First-principles data

Within r²SCAN+D4, UO3 (uranium trioxide) in No. 2 is found to have a total magnetic moment per atom of 0.0 μB/atom.
Within r2SCAN, TaPdAu in Pmmm is found to have a total magnetic moment per atom of 0.0 μB/atom.
Within r2SCAN, SiCF2 in No. 156 is found to have a total magnetic moment per atom of 0.0 μB/atom.
KBiF6 in Pmn21 was studied in r²SCAN+rVV10, where its total magnetic moment per atom equals 0.0 μB/atom.
VWO6H in No. 1 was studied in r2SCAN, where its total magnetic moment per atom equals 0.0 μB/atom.
Bi3PtBa in No. 107 was studied in PBEsol, where its total magnetic moment per atom equals 0.0 μB/atom.
SnLiAsTe in No. 31 was studied in PBEsol, where its total magnetic moment per atom equals 0.0 μB/atom.
Within r2SCAN, Tm2O2Se (thulium oxyselenide) in No. 139 (remark: 4f moments left out) is found to have a total magnetic moment per atom of 0.0 μB/atom.
Within r2SCAN, LiAgIn2 in F-43m is found to have a total magnetic moment per atom of 0.0 μB/atom.
Within r²SCAN+rVV10, antiperovskite AlLa3N is found to have a total magnetic moment per atom of 0.0 μB/atom.
ferruccite (sodium tetrafluoroborate) in No. 63 was studied in r²SCAN+rVV10, where its total magnetic moment per atom equals 0.0 μB/atom.
LaCaNaH6 in No. 174 was studied in r²SCAN+rVV10, where its total magnetic moment per atom equals 0.0 μB/atom.
Within r²SCAN+rVV10, LiGaH4 (lithium gallium hydride) in No. 82 is found to have a total magnetic moment per atom of 0.0 μB/atom.
cubic lead magnesium tungstate was studied in HSE06, where its total magnetic moment per atom equals 0.0 μB/atom.
Mo5Si3C in No. 193 was studied in r2SCAN, where its total magnetic moment per atom equals 0.0 μB/atom.
ZnCs2SiTe4 in No. 44 was studied in r²SCAN+rVV10, where its total magnetic moment per atom equals 0.0 μB/atom.
Ba2PCl in No. 166 was studied in r²SCAN+rVV10, where its total magnetic moment per atom equals 0.0 μB/atom.
ReMo4P5 in No. 187 was studied in r2SCAN, where its total magnetic moment per atom equals 0.0 μB/atom.
WTaC2 in No. 194 was studied in r2SCAN, where its total magnetic moment per atom equals 0.0 μB/atom.
HgTh2N2Te2 in P-4m2 was studied in HSE06, where its total magnetic moment per atom equals 0.0 μB/atom.
La2SiCl2 in No. 12 was studied in r²SCAN+rVV10, where its total magnetic moment per atom equals 0.0 μB/atom.
NaZnMoO5H in No. 62 was studied in r²SCAN+rVV10, where its total magnetic moment per atom equals 0.0 μB/atom.
Within r²SCAN+rVV10, Pb2SiSe4 in Pnma is found to have a total magnetic moment per atom of 0.0 μB/atom.
BiBaTe3 in No. 129 was studied in r²SCAN+rVV10, where its total magnetic moment per atom equals 0.0 μB/atom.